Simulation summary

Within r2SCAN ΔSCF, the (Si_{Hf} + Cu_{i}) complex in monoclinic HfO2 (charge -1, atom: O with 1 Si at 1.69 Å and 2 Hf at 2.09 to 2.15 Å, 1.7 Å from the defect) (remark: such values missed their lab check) is found to have an O 1s core-level shift relative to the same site in the perfect crystal of 0.55 eV, a ΔEB(O 1s) relative to the perfect-crystal O site average of 0.30 eV, an O 1s BE shift due to initial-state effects, relative to the same lattice site in the pristine bulk of 0.33 eV and a ΔEB(O 1s) due to final-state effects (vs. the same site in the pristine host) of 0.22 eV.

An O atom (neighbours Zn at 1.97 Å (which has 4 O), Zn at 2.01 Å (4 O), In at 2.15 Å (6 O), Zn at 2.20 Å (4 O); 3.18 Å from the defect) at an O vacancy (charge 0; the missing O was bonded to 2 In and 2 Zn; nearest metals In at 1.7 Å, Zn at 2.1 Å, Zn at 2.4 Å, In at 2.6 Å and Zn at 3.2 Å) in amorphous ternary oxide containing indium and zinc in a mole ratio of 1 to 2 was studied in r2SCAN ΔSCF (remark: not checked against measurements; a learned potential made the glass; it may ionize in a larger cell), where its core-electron binding energy shift ΔCEBE of O 1s from the O mean in the defect-free film equals -0.06 eV.

An O atom (neighbours Ga at 1.87 Å (which has 4 O), Ga at 1.88 Å (4 O), Zn at 2.06 Å (4 O), In at 2.35 Å (6 O); 3.94 Å from the defect) at an O vacancy holding one H (charge +1; as H on metal; the missing O was bonded to 1 In and 2 Ga; nearest metals Ga at 1.7 Å, Ga at 2.2 Å, In at 2.3 Å, In at 3.0 Å and Zn at 3.4 Å) in amorphous In-Ga-Zn-O (In:Ga:Zn = 2:1:1) was studied in HSE06 ΔSCF on r2SCAN geometries (remark: not checked against measurements; a learned potential made the glass; without the cell's charged background, about 0.2 eV higher per unit of positive charge), where its core-electron binding energy shift ΔCEBE of O 1s from the O mean in the defect-free film equals 0.58 eV.

Within r2SCAN ΔSCF, the (Be_{Ga} + Si_{Ga}) complex in β-Ga2O3 (C2/m) (charge 0, on the Ga site with 4 O at 1.84 to 1.87 Å, atom: O with 1 Si at 1.64 Å, 1 Be at 1.78 Å and 1 Ga at 2.02 Å, 1.6 Å from the defect) (remark: such values missed their lab check) is found to have an O 1s core-level shift relative to the same site in the perfect crystal of 0.31 eV, a ΔEB(O 1s) relative to the perfect-crystal O site average of 0.43 eV, an O 1s BE shift due to initial-state effects, relative to the same lattice site in the pristine bulk of -0.09 eV and a ΔEB(O 1s) due to final-state effects (vs. the same site in the pristine host) of 0.40 eV.

An O atom (neighbours In at 2.08 Å (which has 5 O), In at 2.12 Å (5 O), In at 2.12 Å (5 O); 2.68 Å from the defect) at an O vacancy (charge +2; the missing O was bonded to 3 In; nearest metals In at 2.4 Å, In at 2.6 Å, In at 2.8 Å, In at 2.8 Å and Ga at 2.9 Å) in amorphous ternary oxide containing indium and gallium in a mole ratio of 3 to 1 was studied in LAK ΔSCF on r2SCAN geometries (remark: not checked against measurements; a learned potential made the glass; without the cell's charged background, about 0.2 eV higher per unit of positive charge), where its core-electron binding energy shift ΔCEBE of O 1s from the O mean in the defect-free film equals 0.11 eV.

Within HSE06 ΔSCF, an O atom (bonded to 1 H at 0.98 Å and 2 Ga at 1.86 to 1.90 Å; bonded to the added H; 4.2 Å into the amorphous InGaZnO4 from the interface) at a Ga vacancy with added 2 H (charge +2; spin moment 1 μB; 2.3 Å into the amorphous InGaZnO4 from the interface) in a stack of amorphous HfO2 on amorphous InGaZnO4 (remark: atoms' shifts narrowly missed their lab check; one small model of the interface; the mean of any spin-split line; includes a wider rearrangement of the stack; atoms move off their sites) is found to have a ΔEB(O 1s) relative to the same atom in the defect-free system of 1.67 eV.

An O atom (in C11H18OTi; bonded to C and Ti) of the adsorbed product of the step O-H* + O-Ti(C5Me5)(OMe)2* → (O)2Ti(C5Me5)(OMe)* + MeOH (earlier: Ti(C5Me5)(OMe)3 binds at O-H and loses OMe as MeOH) on hydroxylated (001) face of anatase-phase TiO2 bearing 4.7 terminal OH groups per square nanometer (areal coverage of 0.78 per square nanometer) was studied in HSE06 ΔSCF on r2SCAN+rVV10 geometries (remark: not checked against measurements; the real surface's full reconstruction is left out; the product may have lower forms), where its core-level O 1s binding-energy shift (relative to O bonded to C and Ti in gaseous Ti(C5Me5)(OMe)3) equals 0.61 eV.

An O atom (bonded to 3 Hf at 2.15 to 2.60 Å and 1 In at 2.18 Å; 2.3 Å from the defect's centre; 0.4 Å into the amorphous HfO2 from the interface) at an O vacancy (charge +2; at the interface) in a stack of amorphous HfO2 on amorphous In2O3 was studied in PBEsol ΔSCF on HSE06 geometries (remark: atoms' shifts narrowly missed their lab check; one small model of the interface; includes a wider rearrangement of the stack; includes this model's interface dipole), where its oxygen 1s binding energy minus its average over the interior of the amorphous In2O3 lacking the defect equals 0.37 eV, its initial-state (IS) core-level shift ΔEIS of O 1s, with the mean binding energy inside the defect-free amorphous In2O3 taken as zero equals 0.25 eV and its final-state shift ΔEFS(O 1s) vs. the mean line inside a-In2O3 without the defect equals 0.12 eV.

An O atom (neighbours Ga at 1.86 Å (which has 4 O), Zn at 1.96 Å (2 O), Zn at 1.98 Å (5 O); 3.47 Å from the defect) at an O vacancy holding one H (charge -1; as H on metal; the missing O was bonded to 2 Ga and 1 Zn; nearest metals Ga at 1.4 Å, Zn at 1.8 Å, Ga at 2.2 Å, Ga at 3.1 Å and Ga at 3.2 Å) in amorphous ternary oxide containing gallium and zinc in a mole ratio of 2 to 1 was studied in HSE06 ΔSCF on r2SCAN geometries (remark: not checked against measurements; a learned potential made the glass; metals trap two of the electrons; without the cell's charged background, about 0.2 eV higher per unit of positive charge), where its core-electron binding energy shift ΔCEBE of O 1s from the O mean in the defect-free film equals -0.57 eV.

An O atom (neighbours Ga at 1.87 Å (which has 4 O), In at 2.10 Å (5 O), In at 2.21 Å (6 O); 2.52 Å from the defect) at an O vacancy with one H 2.8 Å away (charge -1; as H on metal; the missing O was bonded to 2 In, 1 Ga and 1 Zn; the metals nearest to the vacant site are In at 1.5 Å, In at 2.1 Å, Zn at 2.2 Å, Ga at 2.2 Å and Ga at 3.4 Å) in amorphous In-Ga-Zn-O (In:Ga:Zn = 3:1:2) was studied in LAK ΔSCF on r2SCAN geometries (remark: not checked against measurements; a learned potential made the glass; metals trap two of the electrons, and in HSE06 such forms are almost never as stable as charge +1; without the cell's charged background, about 0.2 eV higher per unit of positive charge), where its core-electron binding energy shift ΔCEBE of O 1s from the O mean in the defect-free film equals 0.53 eV.

Within LAK ΔSCF on r2SCAN geometries, an O atom (of a hydroxyl; neighbours Zn at 1.94 Å (which has 5 O), In at 2.13 Å (4 O); H at 0.977 Å; 0.98 Å from the defect) at interstitial H (charge -1; as a hydroxyl; nearest metals Zn at 2.3 Å, Zn at 2.4 Å, Ga at 2.6 Å, In at 2.6 Å and In at 3.0 Å) in amorphous In-Ga-Zn oxide (In:Ga:Zn = 1:3:2) (remark: a learned potential made the glass; metals trap two of the electrons, and in HSE06 such forms are almost never as stable as charge +1; without the cell's charged background, about 0.2 eV higher per unit of positive charge) is found to have a core-electron binding energy shift ΔCEBE of O 1s from the O mean in the defect-free film of 0.36 eV.

An O atom (bonded to 2 Si at 1.57 to 1.78 Å with an angle of 152°; 2.3 Å from the defect's centre; 5.6 Å into the amorphous SiO2 from the interface) at interstitial H (charge -1; 4.5 Å into the amorphous SiO2 from the interface) in a stack of amorphous Al2O3 on amorphous SiO2 was studied in PBEsol ΔSCF on HSE06 geometries (remark: atoms' shifts narrowly missed their lab check; one small model of the interface), where its ΔEB(O 1s) relative to the same atom in the defect-free system equals -2.57 eV, its initial-state O 1s binding energy shift relative to the same atom in the defect-free structure equals -2.32 eV and its final-state relaxation contribution to the O 1s BE shift vs. the same atom with no defect equals -0.25 eV.

An O atom (bonded to 3 Hf at 2.04 to 2.26 Å; 4.1 Å from the defect's centre; 4.2 Å into the amorphous HfO2 from the interface) at an O vacancy (charge +2; 0.5 Å into the amorphous HfO2 from the interface) in a stack of non-crystalline HfO2 layer over a non-crystalline Al2O3 underlayer was studied in PBEsol ΔSCF on HSE06 geometries (remark: atoms' shifts narrowly missed their lab check; one small model of the interface; includes a wider rearrangement of the stack; atoms move off their sites), where its ΔEB(O 1s) relative to the same atom in the defect-free system equals 1.08 eV, its initial-state O 1s binding energy shift relative to the same atom in the defect-free structure equals 1.09 eV and its final-state relaxation contribution to the O 1s BE shift vs. the same atom with no defect equals -0.01 eV.

An O atom (neighbours Zn at 1.93 Å (which has 3 O), Zn at 2.05 Å (5 O), Ga at 2.06 Å (5 O), In at 2.19 Å (5 O); 2.49 Å from the defect) at an O vacancy holding one H (charge +1; as H on metal; the missing O was bonded to 1 In, 1 Ga and 1 Zn; nearest metals Ga at 1.7 Å, Zn at 1.8 Å, In at 2.3 Å, Zn at 3.4 Å and In at 3.5 Å) in amorphous In-Ga-Zn oxide (In:Ga:Zn = 5:1:3) was studied in r2SCAN ΔSCF (remark: not checked against measurements; a learned potential made the glass; without the cell's charged background, about 0.2 eV higher per unit of positive charge), where its core-electron binding energy shift ΔCEBE of O 1s from the O mean in the defect-free film equals 0.12 eV.

Within LAK ΔSCF on r2SCAN geometries, an O atom (neighbours Ga at 1.82 Å (which has 4 O), Zn at 1.93 Å (4 O), Zn at 1.95 Å (4 O); 3.23 Å from the defect) at an O vacancy holding one H (charge -1; as H on metal; the missing O was bonded to 1 Ga and 2 Zn; nearest metals Zn at 1.4 Å, Ga at 1.6 Å, Zn at 2.3 Å, Zn at 3.2 Å and Zn at 3.3 Å) in amorphous Ga-Zn oxide (Ga:Zn = 1:2) (remark: not checked against measurements; a learned potential made the glass; metals trap two of the electrons, and in HSE06 such forms are almost never as stable as charge +1; without the cell's charged background, about 0.2 eV higher per unit of positive charge) is found to have a core-electron binding energy shift ΔCEBE of O 1s from the O mean in the defect-free film of -0.16 eV.

Within r2SCAN ΔSCF on r2SCAN+rVV10 geometries, an O atom (bonded to C and Si, and to Ti of the surface; O-C 1.42 Å, O-Si 1.78 Å, O-surface Ti 2.10 Å; one of 2 alike) of intact adsorbed Si(OEt)4 on bare TiN(100) surface (areal coverage of 0.86 per square nanometer) (remark: not checked against measurements; the hole is probably overscreened in this small cell) is found to have a core-level O 1s binding-energy shift (relative to O bonded to C and Si in gaseous Si(OEt)4, after adding the adsorbate-free surface's work function) of -1.96 eV and a final-state (screening) part of the O 1s shift (relative to O bonded to C and Si in gaseous Si(OEt)4, after adding the adsorbate-free surface's work function) of -2.30 eV.

An O atom (bonded to 2 Si at 1.66 to 1.67 Å with an angle of 166°; 3.3 Å from the defect's centre; 2.8 Å into the amorphous SiO2 from the Si0.75Ge0.25/SiO2 interface at the channel's lower face) at a Si dangling bond (backed by two Ge and one Si) with Sb in place of the Si (charge 0; 0.2 Å into the Si0.75Ge0.25 from the Si0.75Ge0.25/SiO2 interface at the channel's lower face) in a stack of Si0.75Ge0.25(001) channel strained to Si with HfO2/SiO2 as gate dielectric was studied in HSE06 ΔSCF (remark: atoms' shifts narrowly missed their lab check; one small model of the interface; the alloy is an ordered stand-in), where its O 1s XPS chemical shift from the mean line inside the amorphous SiO2 on the top face of the channel in the defect-free stack equals 0.37 eV.

An O atom (neighbours Ga at 1.81 Å (which has 4 O), Zn at 1.95 Å (5 O), Zn at 2.06 Å (4 O); 2.44 Å from the defect) at an O vacancy with one H 2.9 Å away (charge -1; as H on metal; the missing O was bonded to 3 Ga; the metals nearest to the vacant site are Ga at 1.6 Å, Ga at 1.6 Å, Ga at 2.1 Å, Ga at 3.4 Å and Ga at 3.4 Å) in amorphous ternary oxide containing gallium and zinc in a mole ratio of 5 to 1 was studied in HSE06 ΔSCF on r2SCAN geometries (remark: not checked against measurements; a learned potential made the glass; metals trap two of the electrons; without the cell's charged background, about 0.2 eV higher per unit of positive charge), where its core-electron binding energy shift ΔCEBE of O 1s from the O mean in the defect-free film equals -0.44 eV.

Within r2SCAN ΔSCF on r2SCAN+rVV10 geometries, an O atom (in C5H7O2; bonded to C, and to Si of the surface; one of 2 alike) of reacted acetylacetone (enol) (split into C5H7O2 (on Si) and H (on N)) on bare β-Si3N4(10-10) (coverage 0.76 per nm²) (remark: not checked against measurements; other products may be lower; less sure, as electrons probably drifted into a level that the hole pulls down) is found to have an O 1s binding energy minus that of O bonded to C in gaseous acetylacetone of 1.87 eV and a ΔEFS, final-state contribution to the O 1s BE shift relative to O bonded to C in gaseous acacH of -1.14 eV.

An O atom (neighbours Ga at 1.84 Å (which has 4 O), Ga at 1.85 Å (4 O), Zn at 1.98 Å (4 O)) in amorphous In-Ga-Zn-O (In:Ga:Zn = 2:1:2) (melt-quench model no. 7, without defects) was studied in LAK ΔSCF on r2SCAN geometries (remark: not checked against measurements; a learned potential made the glass), where its core-electron binding energy shift ΔCEBE of O 1s from the O mean in the defect-free film equals 0.72 eV.

Within r2SCAN ΔSCF, an O atom (neighbours In at 2.05 Å (which has 5 O), In at 2.06 Å (5 O), In at 2.13 Å (6 O)) in amorphous ternary oxide containing indium and zinc in a mole ratio of 5 to 1 (melt-quench model no. 3, without defects) (remark: not checked against measurements; a learned potential made the glass) is found to have a core-electron binding energy shift ΔCEBE of O 1s from the O mean in the defect-free film of -0.32 eV.

An O atom (neighbours Ga at 1.84 Å (which has 4 O), Zn at 2.03 Å (4 O), Zn at 2.09 Å (4 O), Zn at 2.17 Å (3 O); 2.99 Å from the defect) at an O vacancy holding one H (charge +1; as H on metal; the missing O was bonded to 1 Ga and 2 Zn; nearest metals Zn at 1.7 Å, Zn at 1.8 Å, Ga at 2.9 Å, Zn at 3.0 Å and Zn at 3.5 Å) in amorphous ternary oxide containing gallium and zinc in a mole ratio of 1 to 5 was studied in r2SCAN ΔSCF (remark: not checked against measurements; a learned potential made the glass; without the cell's charged background, about 0.2 eV higher per unit of positive charge), where its core-electron binding energy shift ΔCEBE of O 1s from the O mean in the defect-free film equals -0.01 eV.

Within LAK ΔSCF on r2SCAN geometries, an O atom (neighbours Zn at 2.16 Å (which has 5 O), In at 2.27 Å (6 O), In at 2.28 Å (5 O), In at 2.28 Å (5 O), In at 2.34 Å (5 O); 2.38 Å from the defect) at an O vacancy holding one H (charge +1; as H on metal; the missing O was bonded to 3 In; nearest metals In at 2.0 Å, In at 2.3 Å, In at 2.4 Å, In at 3.1 Å and In at 3.2 Å) in amorphous ternary oxide containing indium and zinc in a mole ratio of 2 to 1 (remark: not checked against measurements; a learned potential made the glass; the structure isn't a minimum in HSE06; without the cell's charged background, about 0.2 eV higher per unit of positive charge) is found to have a core-electron binding energy shift ΔCEBE of O 1s from the O mean in the defect-free film of 0.36 eV.

An O atom (neighbours Zn at 1.95 Å (which has 4 O), Zn at 1.98 Å (4 O), Zn at 1.98 Å (4 O), Zn at 2.04 Å (4 O)) in amorphous In-Ga-Zn-O (In:Ga:Zn = 2:1:3) (melt-quench model no. 4, without defects) was studied in LAK ΔSCF on r2SCAN geometries (remark: not checked against measurements; a learned potential made the glass), where its core-electron binding energy shift ΔCEBE of O 1s from the O mean in the defect-free film equals 0.14 eV.